Calculated properties

Compound, Symmetry, System, Method, Result, experimental value
(100)-oriented SiO₂ surface, #4, 4.3 Å thick, GGA-PBEsol, γ_surf 0.54 J/m2, "SiO2 (amorphous): mean surface energy = 0.259 J/m² (296 K, heat of solution)"
ordered Cd₀.₅Mg₀.₅Cl₂, #12, "2D slab, N = 5 layers", r2SCAN+D3(BJ)-ATM, average electron effective mass 0.42 m₀, -
Pb₃SnO₄, #6, -, HSE06@PBE, theoretical minimum direct band gap 2.384 eV, -
CuI, P3m1, "sheet, 1 layer", r²SCAN, IP 4.94 eV, CuI (F-43m): ionisation energy = 5.2 eV
ordered Ba₀.₅Sr₀.₅TiO₃, #38, "tantalum dopant on a titanium site, sublattice concentration 1/6", GGA-PBEsol, energy of substitution 0.51 eV, -
CaCu5-type LaCu₅, #191, -, PET-OMat-S (machine-learned potential), mean atomic volume 15.9 A^3/atom, -
Hf3ZrTi2C3N3, P31m, -, GGA-PBEsol, "near-Fermi-level density of states (DOS, window half-width ≈ 0.4 eV) 0.354 states/eV per atom; enthalpy of mixing ΔH_mix from the P3m1 end members HfZrCN and HfTiCN 14.80 meV atom⁻¹", -
fcc Co, -, "carbon at a substitutional site, sublattice concentration 1/27", PET-OMat-S (machine-learned potential), energy of substitution 2.08 eV, -